Simulation summary

## O-terminated TiN(111) with 1 ML O on the sites of the next N layer and H on 1/3 of the O atoms, reaction Ru(chd)(CO)3 → Ru(chd)(CO)2* + CO (Ru(chd)(CO)3 = tricarbonyl(1,3-cyclohexadiene)ruthenium), supercell area 0.93 nm², p_gas = 10 Pa
transition-state theory on r2SCAN+rVV10 results
remark: this method missed its lab check on sticking probabilities
Ea(from adsorbed state, 250 °C) in the Arrhenius rate law: 1.70 eV
lg(A/s⁻¹) for the forward reaction of the adsorbed reactant, T = 250 °C: 14.6
lg(k/s⁻¹) for the reaction starting from the adsorbed state, 250 °C: -1.8
log10 of the back-reaction rate constant in s⁻¹ at 250 °C: 7.6
log10 of the reactive sticking probability at 250 °C: -12.4

## hydroxylated monoclinic ZrO₂(1̄11) with 4.5 bridging OH nm⁻², reaction C3H9OSi* + H2 → C3H10OSi + H* at a full inhibitor layer of (dimethylamino)trimethylsilane (bound by SiMe3(NMe2) + H* → SiC3H9* + C2H7N; 3.0 per nm²), supercell area 1.33 nm², p_gas = 10 Pa
transition-state theory on optB88-vdW//r2SCAN+rVV10 results
remark: r2SCAN+rVV10 missed its lab check on layers' densities and losses; a higher saddle may lie on the way; a lower path may exist
Ea(from adsorbed state, 250 °C) in the Arrhenius rate law: 1.21 eV
lg(k/s⁻¹) for the reaction starting from the adsorbed state, 250 °C: -3.0
log10 of the back-reaction rate constant in s⁻¹ at 250 °C: 11.7
log10 of the reactive sticking probability at 250 °C: -18.5

## a-WO₃ surface (4.1 OH nm⁻²) representing the native oxide of tungsten, reaction O-H* + butanal → O-(butanal·H)*, supercell area 1.46 nm², p_gas = 10 Pa
transition-state theory on optB88-vdW//r2SCAN+rVV10 results
remark: r2SCAN+rVV10 missed its lab check on sticking probabilities; one patch of a glass that a learned potential made
Ea(from adsorbed state, 250 °C) in the Arrhenius rate law: 0.56 eV
lg(k/s⁻¹) for the reaction starting from the adsorbed state, 250 °C: 6.3
log10 of the back-reaction rate constant in s⁻¹ at 250 °C: 12.3
log10 of the site-normalized forward reaction rate in s⁻¹ at 250 °C, treating the reaction as irreversible: 3.5

## amorphous SiO₂ with 4.1 OH/nm², reaction O-H* + RuCp2 → O-Ru(C5H5)* + CpH (RuCp2 = bis(cyclopentadienyl)ruthenium) at a full inhibitor layer of bis(dimethylamino)dimethylsilane (bound by SiMe2(NMe2)2 + H* → SiC4H12N* + C2H7N; 2.1 per nm²), less one molecule per cell,, supercell area 1.45 nm², p_gas = 10 Pa
transition-state theory on rev-vdW-DF2//r2SCAN+rVV10 results
remark: not checked against measurements; one patch of a glass that a learned potential made; the reference layer relaxed to a lower form; the slab has a lower form; with estimated vibrations
Ea(from adsorbed state, 250 °C) in the Arrhenius rate law: 2.28 eV
lg(k/s⁻¹) for the reaction starting from the adsorbed state, 250 °C: -10.4
log10 of the back-reaction rate constant in s⁻¹ at 250 °C: 5.1
Arrhenius activation energy for product desorption into the gas phase at 250 °C: 1.08 eV
log10 of the desorption rate constant of the gaseous product in s⁻¹ at 250 °C: 7.6
log10 of the reactive sticking probability at 250 °C: -21.8

## clean Co(0001) surface, reaction Ru(EtCp)2 → Ru(EtCp)* + EtCp* (Ru(EtCp)2 = bis(ethylcyclopentadienyl)ruthenium) at a full inhibitor layer of (dimethylamino)trimethylsilane (bound by SiMe3(NMe2) → SiC5H14N* + ½ H2; 2.0 per nm²), less one molecule per cell,, supercell area 1.47 nm², p_gas = 10 Pa
transition-state theory on r2SCAN+rVV10 results
remark: not checked against measurements; from a constrained structure, not a true saddle; with estimated vibrations
Ea(from adsorbed state, 250 °C) in the Arrhenius rate law: 0.89 eV
lg(A/s⁻¹) for the forward reaction of the adsorbed reactant, T = 250 °C: 13.1
lg(k/s⁻¹) for the reaction starting from the adsorbed state, 250 °C: 4.5
log10 of the back-reaction rate constant in s⁻¹ at 250 °C: -1.2
log10 of the site-normalized forward reaction rate in s⁻¹ at 250 °C, treating the reaction as irreversible: 1.7

## amorphous Al₂O₃ with 7.2 OH/nm², reaction O-H* + MoO2Cl2 → O-MoO2Cl* + HCl at a full inhibitor layer of butylamine (bound by BuNH2 + OH* → C4H10N* + H2O; 3.6 per nm²), less one molecule per cell,, supercell area 1.11 nm², p_gas = 10 Pa
transition-state theory on ωB97M-V//r2SCAN+rVV10 results
remark: not checked against measurements; an unconfirmed saddle; one patch of a glass that a learned potential made; the slab has a lower form; with estimated vibrations
Ea(from adsorbed state, 400 °C) in the Arrhenius rate law: 0.85 eV
lg(k/s⁻¹) for the reaction starting from the adsorbed state, 400 °C: 6.8
log10 of the back-reaction rate constant in s⁻¹ at 400 °C: 8.4
log10 of the reactive sticking probability at 400 °C: -1.3

## clean Mo(110) surface, reaction MoO2Cl2 → MoO2Cl* + Cl* at a full inhibitor layer of trimethoxy(propyl)silane (bound by Si(nPr)(OMe)3 → SiC5H13O2* + CH2O* + ½ H2; 2.0 per nm²), less one molecule per cell,, supercell area 1.54 nm², p_gas = 10 Pa
transition-state theory on optB88-vdW//r2SCAN+rVV10 results
remark: not checked against measurements; an unconfirmed saddle; with estimated vibrations
Ea(from adsorbed state, 400 °C) in the Arrhenius rate law: 0.30 eV
lg(k/s⁻¹) for the reaction starting from the adsorbed state, 400 °C: 11.0
log10 of the back-reaction rate constant in s⁻¹ at 400 °C: 9.9
log10 of the site-normalized forward reaction rate in s⁻¹ at 400 °C, treating the reaction as irreversible: 4.2

## NH₂/NH-terminated amorphous Si₃N₄ (4.3 NH₂/nm², 4.3 NH/nm²), reaction [C6H4N3]* + Mo(CO)6 → [C6H4N3]Mo(CO)5* + CO at a full inhibitor layer of benzotriazole (bound by benzotriazole + NH2* → C6H4N3* + NH3; 3.4 per nm²), less one molecule per cell,, supercell area 1.16 nm², p_gas = 10 Pa
transition-state theory on ωB97M-V//r2SCAN+rVV10 results
remark: not checked against measurements; an unconfirmed saddle; its edge-sharing tetrahedra may be unusually reactive; one patch of a glass that a learned potential made; the slab has a lower form; with estimated vibrations
Ea(from adsorbed state, 250 °C) in the Arrhenius rate law: 1.25 eV
lg(k/s⁻¹) for the reaction starting from the adsorbed state, 250 °C: 0.8
log10 of the back-reaction rate constant in s⁻¹ at 250 °C: 9.4
log10 of the reactive sticking probability at 250 °C: -9.2

## clean Cu(111) surface, reaction HfI4 → HfI3* + I* at a full inhibitor layer of 3-hexyne (bound by hexyne → C6H9* + ½ H2; 2.7 per nm²), supercell area 1.48 nm², p_gas = 10 Pa
transition-state theory on rev-vdW-DF2//r2SCAN+rVV10 results
remark: not checked against measurements; the inhibitors move aside, over an unknown barrier; with estimated vibrations
Ea(from adsorbed state, 250 °C) in the Arrhenius rate law: 0.29 eV
lg(k/s⁻¹) for the reaction starting from the adsorbed state, 250 °C: 10.3
log10 of the back-reaction rate constant in s⁻¹ at 250 °C: 11.4
log10 of the site-normalized forward reaction rate in s⁻¹ at 250 °C, treating the reaction as irreversible: 3.9

## amorphous HfO₂ with 6.7 OH/nm², reaction O-[C3H9Si]* + HfI4 → O-HfI3* + [C3H9Si]I at a full inhibitor layer of (dimethylamino)trimethylsilane (bound by SiMe3(NMe2) + H* → SiC3H9* + C2H7N; 2.5 per nm²), supercell area 1.19 nm², p_gas = 10 Pa
transition-state theory on optB88-vdW//r2SCAN+rVV10 results
remark: not checked against measurements; from a constrained structure, not a true saddle; one patch of a glass that a learned potential made; with estimated vibrations
Ea(from adsorbed state, 250 °C) in the Arrhenius rate law: 0.88 eV
lg(k/s⁻¹) for the reaction starting from the adsorbed state, 250 °C: 4.6
log10 of the reactive sticking probability at 250 °C: -5.3

## bare W(110), reaction Ru(EtCp)2 → C14H17Ru* + H* (by C-H scission; Ru(EtCp)2 = bis(ethylcyclopentadienyl)ruthenium) at a full inhibitor layer of (dimethylamino)trimethylsilane (bound by SiMe3(NMe2) → SiC5H14N* + ½ H2; 2.0 per nm²), 1.48 nm² cell, gas at 10 Pa
transition-state theory on optB88-vdW//r2SCAN+rVV10 results
remark: not checked against measurements; the inhibitors move aside, over an unknown barrier; with estimated vibrations
Ea(from adsorbed state, 250 °C) in the Arrhenius rate law: 1.36 eV
lg(k/s⁻¹) for the reaction starting from the adsorbed state, 250 °C: -0.5
log10 of the back-reaction rate constant in s⁻¹ at 250 °C: -1.1
log10 of the reactive sticking probability at 250 °C: -11.5

## clean Ru(0001) surface, reaction Hf(NMe2)4 → C8H23HfN4* + H* (by C-H scission; Hf(NMe2)4 = tetrakis(dimethylamido)hafnium) at a full inhibitor layer of CF3COOH (bound by CF3COOH → C2O2F3* + ½ H2; 6.3 per nm²), supercell area 1.57 nm², p_gas = 10 Pa
transition-state theory on optB88-vdW//r2SCAN+rVV10 results
remark: not checked against measurements; a higher saddle may lie on the way; other bonds change too; the adsorbed precursor is ionized, so this holds only at about one per cell; the inhibitors move aside, over an unknown barrier; with estimated vibrations
Ea(from adsorbed state, 250 °C) in the Arrhenius rate law: 3.33 eV
lg(k/s⁻¹) for the reaction starting from the adsorbed state, 250 °C: -23.5

## Si(100)-(2×1), with one H on each dimer atom, reaction [C4H10O3P]* + Ru(tmm)(CO)3 → [C4H10O3P]Ru(tmm)(CO)2* + CO (Ru(tmm)(CO)3 = tricarbonyl(trimethylenemethane)ruthenium) at a full inhibitor layer of butylphosphonic acid (bound by BuPO3H2 + H* → PC4H10O3* + H2; 5.1 per nm²), less one molecule per cell,, 1.18 nm² cell, gas at 10 Pa
transition-state theory on r2SCAN+rVV10 results
remark: not checked against measurements; from a constrained structure, not a true saddle; with estimated vibrations
Ea(from adsorbed state, 250 °C) in the Arrhenius rate law: 2.33 eV
lg(A/s⁻¹) for the forward reaction of the adsorbed reactant, T = 250 °C: 14.4
lg(k/s⁻¹) for the reaction starting from the adsorbed state, 250 °C: -8.1
log10 of the back-reaction rate constant in s⁻¹ at 250 °C: 9.9
log10 of the reactive sticking probability at 250 °C: -20.7

## amorphous TiO₂ surface model with OH at 4.1 nm⁻² and a bound Mo(CO)₅ species produced from Mo(CO)₆ with loss of CO, reaction Mo(CO)5* + H2 → Mo(CO)5(H2) (which leaves the surface), supercell area 1.46 nm², p_gas = 10 Pa
transition-state theory on optB88-vdW//r2SCAN+rVV10 results
remark: not checked against measurements; one patch of a glass that a learned potential made
Ea(from adsorbed state, 250 °C) in the Arrhenius rate law: 0.72 eV
lg(k/s⁻¹) for the reaction starting from the adsorbed state, 250 °C: 4.5
log10 of the back-reaction rate constant in s⁻¹ at 250 °C: 8.5
Arrhenius activation energy for product desorption into the gas phase at 250 °C: 0.68 eV
log10 of the desorption rate constant of the gaseous product in s⁻¹ at 250 °C: 11.4
log10 of the reactive sticking probability at 250 °C: -8.0

## N-MoCl₄* on AlN(0001) (surface Al terminated by 75% NH₂ and 25% NH₃), formed by reaction of MoCl₅ with N-H* and elimination of HCl, reaction MoCl4* + H2 → MoHCl3* + HCl, supercell area 1.00 nm², p_gas = 10 Pa
transition-state theory on optB88-vdW//r2SCAN+rVV10 results
remark: not checked against measurements; the polar slab has an unscreened field; the precursor's own reaction is doubtful
Ea(from adsorbed state, 250 °C) in the Arrhenius rate law: 1.27 eV
lg(k/s⁻¹) for the reaction starting from the adsorbed state, 250 °C: -2.1
log10 of the back-reaction rate constant in s⁻¹ at 250 °C: 6.5
Arrhenius activation energy for product desorption into the gas phase at 250 °C: 0.43 eV
log10 of the desorption rate constant of the gaseous product in s⁻¹ at 250 °C: 10.9
log10 of the reactive sticking probability at 250 °C: -14.9

## Cu2O(100) with 5.6 bridging OH per nm² (a model of copper's native oxide), reaction C4H9S* + H2O → BuSH + OH* at a full inhibitor layer of butanethiol (bound by BuSH + OH* → C4H9S* + H2O; 5.6 per nm²), 1.43 nm² cell, gas at 10 Pa
transition-state theory on rev-vdW-DF2//r2SCAN+rVV10 results
remark: r2SCAN+rVV10 missed its lab check on layers' densities and losses
Ea(from adsorbed state, 250 °C) in the Arrhenius rate law: 1.91 eV
lg(k/s⁻¹) for the reaction starting from the adsorbed state, 250 °C: -8.7
log10 of the reactive sticking probability at 250 °C: -21.7